Calculated properties

When the ZrTaO4(001) surface in P2_1/c (5.3-Å-thick slab) is calculated with PBEsol, the work function φ is 4.21 eV. When the Mg3Au2Ag2(10-11) surface in R-3m (11.7-Å-thick slab) is calculated with r2SCAN+SOC, the work function φ is 3.71 eV. When a (101)-oriented slab of Lu2BiO2 (slab thickness of about 7 Å, surface indexed in the ordered cell) is calculated with HSE12+SOC (remark: doubtful), the work function φ is 2.70 eV. When the (111) surface of L12 AgCu3 in Pm-3m (6.4 Å film) is calculated with r2SCAN+rVV10, the work function φ is 4.84 eV. When the ScZn2(10-10) surface in P6_3/mmc (4.5-Å-thick slab) is calculated with optPBE-vdW, the work function φ is 3.69 eV. We ran r2SCAN on the IrRhNi2(100) surface in I-4m2 (5.4-Å-thick slab) and found that its work function φ is 5.17 eV. When the NiTe(100) surface in I4/m (13.6-Å-thick slab) is calculated with optB88-vdW, the work function φ is 4.36 eV. We ran r2SCAN+rVV10 on the (10-10) surface of Ni2AgIn in P-3m1 (10.2 Å film) and found that its work function φ is 4.22 eV.